[r2SCAN-L] half-Heusler MgPdSb (space group F-43m): density of states within about 0.2 eV of the Fermi level = 0.426 states/eV per atom, mean Fermi velocity = 7.874 10⁵ m/s
[MS2] CdSb₂ (space group I4₁22, #98): density of states within about 0.2 eV of the Fermi level = 0.070 states/eV per atom
[r2SCAN meta-GGA] Al₃IrWTi (space group Amm2, #38): density of states within about 0.2 eV of the Fermi level = 0.544 states/eV per atom, Drude plasma energy (mean over directions) = 3.180 eV, resistivity times mean free path, ρλ (mean over directions) = 19.07 10⁻¹⁶ Ω m²
[r2SCAN meta-GGA] SnGaPdLa (space group R3m, #160): density of states within about 0.2 eV of the Fermi level = 0.433 states/eV per atom, mean Fermi velocity = 5.792 10⁵ m/s, Drude plasma energy (mean over directions) = 4.203 eV, Drude plasma energy (in the basal plane) = 4.517 eV, Drude plasma energy (along c) = 3.490 eV, resistivity times mean free path, ρλ (mean over directions) = 17.06 10⁻¹⁶ Ω m²
[r2SCAN+rVV10] MoAl (space group Cm): density of states within about 0.2 eV of the Fermi level = 0.650 states/eV per atom
[DFT (PBEsol)] Al₃AuLa₃Si₂ (space group P6̄2m, #189): density of states within about 0.2 eV of the Fermi level = 0.478 states/eV per atom, shear modulus (Hill average) = 33.90 GPa, Young's modulus (Hill average) = 89.09 GPa, elastic constant C11 = 97.95 GPa, elastic constant C12 = 70.80 GPa, elastic constant C13 = 58.29 GPa
[r2SCAN meta-GGA] MoS₃ (space group Imma, #74), -1% biaxial strain in the (001) plane: density of states within about 0.2 eV of the Fermi level = 0.687 states/eV per atom, energy relative to the unstrained cell = 2.292 meV/atom, mean in-plane stress, positive in tension = -1.774 GPa
[HSE06 hybrid DFT] β1-AlCu₃ (space group Fm3̄m, #225), +1% uniaxial strain along [001]: density of states within about 0.2 eV of the Fermi level = 0.221 states/eV per atom, mean Fermi velocity = 14.37 10⁵ m/s
[r2SCAN meta-GGA] Mn2Ge (space group P63/mmc), -1% biaxial strain in the (0001) plane: density of states within about 0.2 eV of the Fermi level = 0.455 states/eV per atom, spin polarisation near the Fermi level = -13.21 %, largest spin moment on one atom = 3.414 μB, energy relative to the unstrained cell = 2.391 meV/atom, mean in-plane stress, positive in tension = -3.069 GPa
[HSE12] GaV (space group Cmcm, #63): density of states within about 0.2 eV of the Fermi level = 0.203 states/eV per atom, mean Fermi velocity = 4.981 10⁵ m/s
[DFT (PBEsol)] CuZrSi₂ (space group P4/nmm, #129): density of states within about 0.2 eV of the Fermi level = 0.423 states/eV per atom
[r2SCAN+D3(BJ)-ATM] TiHf₂Te₆ (space group P3̄m1, #164), +2% biaxial strain in the (0001) plane, other dimensions held: density of states within about 0.2 eV of the Fermi level = 0.257 states/eV per atom, mean in-plane stress, positive in tension = 1.811 GPa
[HSE12s] AlCo₂Ti₂ (space group Immm, #71): density of states within about 0.2 eV of the Fermi level = 0.407 states/eV per atom
[rSCAN] ZrHf₃C₄ (space group P6̄m2, #187): density of states within about 0.2 eV of the Fermi level = 0.149 states/eV per atom
[AM05] GaZnHf₄ (space group I422, #97): density of states within about 0.2 eV of the Fermi level = 0.863 states/eV per atom
[r2SCAN meta-GGA] Cu₃Y₃SiGe₂ (space group P6̄2m, #189): density of states within about 0.2 eV of the Fermi level = 0.115 states/eV per atom